Computed values

Task: estimate the DFT-r2SCAN result for an O atom (bonded to 3 In and 1 Ga; 3.90 Å from the defect) at an O vacancy holding two H (charge 0; as two H on metals; the missing O was bonded to 1 In and 2 Ga; nearest metals Ga at 1.9 Å, Ga at 2.0 Å, In at 2.2 Å, In at 3.2 Å and Ga at 3.2 Å) in a-InGaO (In:Ga = 1:1) (remark: such values missed their lab check; a learned potential made the glass).
Answer: ¹⁷O quadrupolar coupling constant C_Q -2.55 MHz and asymmetry ηQ of the quadrupole coupling tensor 0.29

Task: estimate the HISS result for Os on Si's site in alpha-quartz SiO2 (P3221) (net spin 3 μB at charge -1 and 2 μB at charge -2, in a metastable form at charge -1) (remark: such values missed their lab check).
Answer: structural relaxation energy of the q = -1 state from the atomic positions of the q = -2 state 1.43 eV, S (q = -1, from the q = -2 geometry) 59, accepting-mode phonon energy ħΩ for charge state -1, along the -1/-2 configuration coordinate 19 meV, structural relaxation energy of the q = -2 state from the atomic positions of the q = -1 state 1.34 eV, S (q = -2, from the q = -1 geometry) 38 and accepting-mode phonon energy ħΩ for charge state -2, along the -1/-2 configuration coordinate 29 meV

Task: estimate the r²SCAN ΔSCF result for an O atom (neighbours Ga at 1.88 Å (which has 5 O), Zn at 1.90 Å (4 O), In at 2.27 Å (5 O), Zn at 2.28 Å (5 O)) in non-crystalline In–Ga–Zn oxide with [In]:[Ga]:[Zn] = 2:3:1 (pristine structure from quench run 1) (remark: not checked against measurements; a learned potential made the glass).
Answer: XPS chemical shift ΔEb of the O 1s level relative to its mean in the defect-free film -0.10 eV

Task: estimate the DFT-r2SCAN result for an O atom (bonded to 2 Ga and 1 Zn; 2.49 Å from the defect) at interstitial H (charge -1; as H on metal; nearest metals Ga at 1.5 Å, Ga at 2.5 Å, Zn at 2.8 Å, Ga at 3.3 Å and Ga at 3.4 Å) in low-density a-InGaZnO₄ model with ρ = 5.53 g·cm⁻³ (remark: not checked against measurements; a learned potential made the glass; usually not the lowest form at this charge; includes a lasting rearrangement of the glass; without the cell's charged background, about 0.2 eV higher per unit of positive charge; with the core hole its sign may differ).
Answer: O 1s XPS binding energy shift (initial-state approximation) referenced to the mean of all O sites in the defect-free film -0.09 eV and defect-induced initial-state shift in the O 1s binding energy of the same atom -0.02 eV